Computed values

| Compound | Space group | Theory | Computed bandgap [eV] |
|---|---|---|---|
| V₃WSi₂C₂ | P3m1 | DFT-PBEsol | 0.00 |